r²SCAN run on Y3Au4 (R-3) finished: orbital-resolved DOS at EF for Y 4d (eV⁻¹ per Y atom) = 0.62, orbital-resolved DOS at EF for Au 5d (eV⁻¹ per Au atom) = 0.050
r²SCAN run on Ti3VRh12 (P4/mmm) finished: orbital-resolved DOS at EF for Ti 3d (eV⁻¹ per Ti atom) = 0.53, orbital-resolved DOS at EF for V 3d (eV⁻¹ per V atom) = 0.69, orbital-resolved DOS at EF for Rh 4d (eV⁻¹ per Rh atom) = 0.58
r²SCAN run on Bi2V3S6 (P63/mcm) finished: orbital-resolved DOS at EF for Bi 6s (eV⁻¹ per Bi atom) = 0.007, orbital-resolved DOS at EF for Bi 6p (eV⁻¹ per Bi atom) = 0.074, orbital-resolved DOS at EF for V 3d (eV⁻¹ per V atom) = 0.29, orbital-resolved DOS at EF for S 3p (eV⁻¹ per S atom) = 0.023
r²SCAN run on Sr2YPt9 (R-3m) finished: orbital-resolved DOS at EF for Sr 4d (eV⁻¹ per Sr atom) = 0.17, orbital-resolved DOS at EF for Y 4d (eV⁻¹ per Y atom) = 0.31, orbital-resolved DOS at EF for Pt 5d (eV⁻¹ per Pt atom) = 0.61
r²SCAN run on Sr2NiAgSn4 (Amm2) finished: orbital-resolved DOS at EF for Sr 4d (eV⁻¹ per Sr atom) = 0.33, orbital-resolved DOS at EF for Ni 3d (eV⁻¹ per Ni atom) = 0.51, orbital-resolved DOS at EF for Ag 4d (eV⁻¹ per Ag atom) = 0.084, orbital-resolved DOS at EF for Sn 5s (eV⁻¹ per Sn atom) = 0.052, orbital-resolved DOS at EF for Sn 5p (eV⁻¹ per Sn atom) = 0.39
r²SCAN run on La5Ag4Ga (P4/mmm) finished: orbital-resolved DOS at EF for La 5d (eV⁻¹ per La atom) = 1.06, orbital-resolved DOS at EF for La 4f (eV⁻¹ per La atom) = 0.11, orbital-resolved DOS at EF for Ag 4d (eV⁻¹ per Ag atom) = 0.067, orbital-resolved DOS at EF for Ga 4s (eV⁻¹ per Ga atom) = 0.044, orbital-resolved DOS at EF for Ga 4p (eV⁻¹ per Ga atom) = 0.34
r²SCAN run on CaY8 (I4/mmm) finished: orbital-resolved DOS at EF for Ca 3d (eV⁻¹ per Ca atom) = 0.49, orbital-resolved DOS at EF for Y 4d (eV⁻¹ per Y atom) = 0.90
r²SCAN run on Sr2AgAl4Si3 (P-4m2) finished: orbital-resolved DOS at EF for Sr 4d (eV⁻¹ per Sr atom) = 0.33, orbital-resolved DOS at EF for Ag 4d (eV⁻¹ per Ag atom) = 0.053, orbital-resolved DOS at EF for Al 3p (eV⁻¹ per Al atom) = 0.26, orbital-resolved DOS at EF for Si 3p (eV⁻¹ per Si atom) = 0.13
r²SCAN+rVV10 run on CoVTe4 (P2/m) finished: orbital-resolved DOS at EF for Co 3d (eV⁻¹ per Co atom) = 0.88, orbital-resolved DOS at EF for V 3d (eV⁻¹ per V atom) = 0.96, orbital-resolved DOS at EF for Te 5s (eV⁻¹ per Te atom) = 0.015, orbital-resolved DOS at EF for Te 5p (eV⁻¹ per Te atom) = 0.43
r²SCAN run on Y2Al (P63/mmc) finished: orbital-resolved DOS at EF for Y 4d (eV⁻¹ per Y atom) = 1.33, orbital-resolved DOS at EF for Al 3p (eV⁻¹ per Al atom) = 0.30
r²SCAN run on MgRu2Si2 (P4/mbm) finished: orbital-resolved DOS at EF for Ru 4d (eV⁻¹ per Ru atom) = 0.55, orbital-resolved DOS at EF for Si 3p (eV⁻¹ per Si atom) = 0.15
r²SCAN run on Sr2ZnPtO6 (C2/m) finished: orbital-resolved DOS at EF for Sr 4d (eV⁻¹ per Sr atom) = 0.065, orbital-resolved DOS at EF for Zn 3d (eV⁻¹ per Zn atom) = 0.041, orbital-resolved DOS at EF for Pt 5d (eV⁻¹ per Pt atom) = 1.19, orbital-resolved DOS at EF for O 2p (eV⁻¹ per O atom) = 0.36